{"compound": "α-AlF3(11-20)", "system": "reaction Al* + 3 F* + SiCl4(g) → Al vacancy + AlF2Cl(g) + SiFCl3(g) at a top Al atom (originally bonded to 5 F), 1.39 nm² cell", "method": "r²SCAN+rVV10", "remark": "this method missed its lab check on which materials etch", "overall reaction energy, normalized per atom removed [eV]": 3.95}
{"compound": "Cl-terminated m-HfO2(-111) (9.2 Cl nm⁻²)", "system": "reaction Hf* + 4 Cl* + 2 Hdmae(g) → Hf vacancy + HfCl2(dmae)2(g) + 2 HCl(g) (dmae = 2-dimethylaminoethoxide) at a top Hf atom (originally bonded to 4 O and 3 Cl), 1.31 nm² surface cell", "method": "RPBE//r²SCAN+rVV10", "remark": "r2SCAN+rVV10 missed its lab check on which materials etch; includes the strain of a crowded layer; may include a rearrangement of the surface", "overall reaction energy, normalized per atom removed [eV]": -2.15}
{"compound": "adsorbate-free amorphous Al2O3", "system": "reaction Al* + 3 HCl(g) + CO(g) → Al vacancy holding 3 H + AlCl3(CO)(g) at a top Al atom (originally bonded to 3 O), 1.11 nm² surface cell", "method": "r²SCAN+rVV10", "remark": "not checked against measurements; one patch of a glass that a learned potential made", "overall reaction energy, normalized per atom removed [eV]": -2.72}
{"compound": "β-ZrF4(100) with one additional formula unit of ZrF4", "system": "reaction Zr* + 4 F* + 3 Zn(C2H5)2(g) → ZrF(C2H5)3(g) + 3 ZnF(C2H5)(g) at the added Zr atom (originally bonded to 6 F), 1.54 nm² surface cell", "method": "HSE06-D3(BJ)//r²SCAN+rVV10", "remark": "r2SCAN+rVV10 missed its lab check on which materials etch", "overall reaction energy, normalized per atom removed [eV]": 5.26}